{"formula": "monoclinic MnPtSeS3", "sg": "No. 6", "xc": "MACE-MPA-0 (machine-learned potential)", "remark": "not the ground state; doubtful: it includes the strain energy of another functional's geometry", "energy of mixing from MnPtSe4 and MnPtS4 in the P2/m structure [meV/atom]": 2.851}
{"formula": "monoclinic MnPtSe2S2", "sg": "No. 10", "xc": "rev-vdW-DF2", "remark": "not the ground state; doubtful: the cell and its end members may not have kept one structure", "energy of mixing from MnPtSe4 and MnPtS4 in the P2/m structure [meV/atom]": 4.960}